DFT results

When Pb4CdTe5 (lead cadmium telluride) [#166] is calculated with PBEsol, the atomic volume is 32.0 A^3/atom.
We ran mBJ on ordered Sc0.25Al0.75N [#38] (-1.6% uniaxial strain along [010]) and found that its calculated band gap E_g is 4.19 eV.
When Y2MgAl intermetallic [#123] (on the lattice of Y2ZnAl) is calculated with r²SCAN, the density of electronic states g(E) within roughly 0.2 eV on either side of the Fermi level is 0.552 states/eV per atom, the average electron speed at the Fermi level is 3.401 10⁵ m/s, the direction-averaged ω_p is 3.039 eV, the free-carrier plasma energy in the ab plane is 2.978 eV, the ħω_p,c is 3.158 eV and the (ρλ)_avg over directions is 22.74 10⁻¹⁶ Ω m².
We ran r2SCAN+D3(BJ) on InGa3Te3S [#156] and found that its wavenumber of the lowest-lying optical phonon at the Brillouin zone centre (negative if imaginary) is 17.34 cm⁻¹.
We ran RPA@r2SCAN on K2GaO2F [#164] and found that its enthalpy of formation is -2.18 eV per atom.
When ordered AlP0.5As0.5 [#156] is calculated with HISS, the calculated band gap E_g is 2.62 eV.
When Ba2CdH6 [P-3m1] is calculated with AFQMC, the cohesive energy (E_coh) is 2.489 eV per atom.
When ZnS (zinc sulfide) [#160] (on the lattice of ZnSe) is calculated with LDA, the calculated direct band gap is 1.667 eV. Measurements on unstrained ZnS (cubic, F-43m) find a band gap of 3.8 eV (single crystal).
We ran PET-OMat-S (machine-learned potential) on K4Na2PAs [P-6m2] and found that its wavenumber of the lowest-lying optical phonon at the Brillouin zone centre (negative if imaginary) is 58.65 cm⁻¹.
When VFe3 intermetallic [#221] (+0.5% uniaxial strain along [111]) is calculated with r²SCAN (remark: doubtful), the density of electronic states g(E) within roughly 0.2 eV on either side of the Fermi level is 0.851 states/eV per atom, the average electron speed at the Fermi level is 2.357 10⁵ m/s, the spin polarization P close to the Fermi level is -92.85 %, the maximum atom-resolved spin moment is 2.394 Bohr magnetons, the total energy per atom referenced to zero strain is -1.499 meV per atom and the uniaxial stress (tension positive) is -4.515 GPa.
When Rb2K2SeS [#31] (+1% biaxial strain in the (010) plane) is calculated with PBEsol (remark: without LO-TO splitting), the top zone-centre optical mode is 180 cm⁻¹.
We ran PET-MAD-S 1.6 (machine-learned potential) on Sn5SiGe2 [Cm] and found that its atomic volume is 30.2 A^3/atom.
When ScRhZnAu intermetallic [#47] is calculated with PET-MAD-S 1.6 (machine-learned potential), the wavenumber of the lowest-lying optical phonon at the Brillouin zone centre (negative if imaginary) is 97.29 cm⁻¹.
When Ga4AlAsSb4 [#160] is calculated with PBEsol, the Θ_D (elastic) is 267.9 K.
We ran PBEsol on Al3BN3P [#156] and found that its wavenumber of the lowest-lying optical phonon at the Brillouin zone centre (negative if imaginary) is 134.4 cm⁻¹, its mean phonon thermal conductivity κ_ph at a temperature of 300 K is 196.0 W m⁻¹ K⁻¹, its lattice thermal conductivity κ_⊥ (normal to c) at 300 K is 230.9 W m⁻¹ K⁻¹, its c-axis lattice thermal conductivity at 300 K is 126.1 W m⁻¹ K⁻¹ and its directionally averaged lattice thermal conductivity at 300 K without isotope scattering is 198.3 W m⁻¹ K⁻¹.
When BaMnCoP2 [I-4m2] is calculated with PBEsol, the enthalpy of formation is -0.93 eV per atom.
When Mo2IrNi intermetallic [#65] is calculated with PBEsol (remark: without LO-TO splitting), the top zone-centre optical mode is 233 cm⁻¹.
When TaSi4C5 [#8] is calculated with HSE06, the enthalpy of formation is 0.66 eV per atom.
When Ca3N2 (calcium nitride) [#12] is calculated with HSE06, the atomic volume is 17.2 A^3/atom.
When Te3SeO8 [Pm] is calculated with rVV10, the reciprocal of the direction-averaged inverse hole effective mass is 1.738 m0 and the ω_max(Γ) of the simulation cell is 784.8 cm⁻¹.
We ran MACE-MPA-0 (machine-learned potential) on FePtNi10 intermetallic [#12] and found that its shear sound speed (polycrystalline) is 3.035 km s⁻¹ and its Θ_D (elastic) is 448.1 K.
We ran r2SCAN+SOC on MgTiAuPd intermetallic [#216] and found that its density of electronic states g(E) within roughly 0.2 eV on either side of the Fermi level is 0.776 states/eV per atom and its average electron speed at the Fermi level is 3.889 10⁵ m/s.
We ran evGW@r2SCAN on ScSeF [#12] (+2.25% biaxial strain in the (001) plane, other dimensions held) and found that its calculated direct band gap is 4.193 eV.
We ran r²SCAN on Tl2SnMg2Te4 [C2/m] and found that its reciprocal of the direction-averaged inverse hole effective mass is 0.311 m0.